Computed values

| formula | case | theory | remark | ¹⁷O C_Q [MHz] | η (EFG) |
|---|---|---|---|---|---|
| amorphous InGaZnO4 of low density (4.75 g/cm³) | O atom (bonded to 1 In and 2 Ga at 1.85 to 2.20 Å), defect-free, quenched sample 6 | r²SCAN | such values missed their lab check; a learned potential made the glass | 5.25 | 0.28 |